First-principles data

crystal; symmetry; theory; E_form [eV/atom]
Pa2InS6; P-3; r²SCAN+rVV10; -1.55
ScCoCuF7; P-1; r²SCAN+U; -2.93